Simulation summary

Task: estimate the MACE-MPA-0 (machine-learned potential) result for BaSrLaTaO6 (Cm) (-1.5% uniaxial strain along [001]).
Answer: strain energy per atom 1.746 meV atom⁻¹ and uniaxial tensile stress (negative in compression) -2.306 GPa

Q: What does HISS give for ScAuSnS4 (Imma)?
A: The volume is 21.7 A^3/atom.

Task: estimate the DFT-HSE06 result for NiAs-type beryllium selenide (at 2 GPa).
Answer: relative change in volume ΔV/V0 -1.979 %

Q: What does DFT-r2SCAN give for Pb2CSn (Ama2) (+1.5% biaxial strain in the (001) plane)?
A: The density of electronic states g(E) within roughly 0.2 eV on either side of the Fermi level is 0.304 states/eV per atom, the strain energy per atom is 3.154 meV atom⁻¹ and the average in-plane stress (tensile positive) is 1.329 GPa.